Computed values

According to r2SCAN+rVV10, a neutral indium vacancy in tetragonal ZnIn<sub>2</sub>Se<sub>4</sub> (I-4) has a change of the net moment by a vacancy of 1 μB. According to r2SCAN+U, a neutral oxygen vacancy in MnAl<sub>2</sub>O<sub>4</sub> spinel has a change of the net moment by a vacancy of 0.00 μB. According to r2SCAN+rVV10, a neutral selenium vacancy in monoclinic Na<sub>2</sub>GeSe<sub>3</sub> (P2<sub>1</sub>/c) has a change of the net moment by a vacancy of 0.00 μB. According to DFT (r2SCAN), a neutral O vacancy in NaBiO2 (C2/c) has a change of the net moment by a vacancy of 0.00 μB. At the DFT (r2SCAN) level, a neutral zinc vacancy in monoclinic Cu<sub>2</sub>ZnSiTe<sub>3</sub>S (Cm) shows a change of the net moment by a vacancy of 0.00 μB. According to DFT (r2SCAN), a neutral zirconium vacancy in C15 ZrCo<sub>2</sub> (Fd-3m) has a change of the net moment by a vacancy of -0.04 μB. At the DFT (r2SCAN) level, a neutral barium vacancy in orthorhombic BaAg<sub>3</sub>Ga<sub>2</sub> (Cmcm) shows a change of the net moment by a vacancy of 0.00 μB. According to DFT (r2SCAN), a neutral platinum vacancy in tetragonal Mg<sub>2</sub>Pt (I4/mcm) has a change of the net moment by a vacancy of 0.00 μB. At the r2SCAN+rVV10 level, a neutral Bi vacancy in AuBi2 (I4/mmm) shows a change of the net moment by a vacancy of 0.00 μB. At the r2SCAN+rVV10 level, a neutral gallium vacancy in tetragonal MgGa<sub>2</sub>Se<sub>4</sub> (I-4) shows a change of the net moment by a vacancy of 1 μB. At the DFT (r2SCAN) level, a neutral zinc vacancy in tetragonal RbZn<sub>4</sub>P<sub>3</sub> (P4/mmm) shows a change of the net moment by a vacancy of 0.00 μB. According to r2SCAN+U, a neutral Mo vacancy in Y5Mo2O12 (C2) has a change of the net moment by a vacancy of -2 μB. At the DFT (r2SCAN) level, a neutral nitrogen vacancy in cubic MgZr<sub>3</sub>N<sub>4</sub> (Pm-3m) shows a change of the net moment by a vacancy of 0.00 μB. According to DFT (r2SCAN), a neutral platinum vacancy in orthorhombic AcPt<sub>2</sub>Al (Pnma) has a change of the net moment by a vacancy of 0.00 μB. According to DFT (r2SCAN), a neutral nickel vacancy in tetragonal Ti<sub>4</sub>NiSi (P4/mcc) has a change of the net moment by a vacancy of 0.00 μB. At the r2SCAN+rVV10 level, a neutral oxygen vacancy in layered perovskite Sr<sub>2</sub>IrO<sub>4</sub> shows a change of the net moment by a vacancy of 0.25 μB.